Computed values

| crystal | system | theory | largest opening diameter after removal of the most weakly bound molecule [Å] | fraction of surface area covered by the molecules' vdW spheres | widest opening diameter [Å] | mean z_top of the molecules above the surface [Å] |
|---|---|---|---|---|---|---|
| bare Ru(0001) surface | full inhibitor layer of aniline (bound by aniline → C6H6N* + ½ H2), grafting density 1.9 molecules/nm², 1.57 nm² simulation cell | r²SCAN+rVV10 | 6.8 | 0.74 | 3.6 | 2.6 |